Computed values

formula; space group; functional; mixing enthalpy with respect to P-43m Zn3CdSe4 and P-43m CdHg3Se4 [meV per atom]
tetragonal Zn2CdHgSe4; P-42m; LDA; 6.557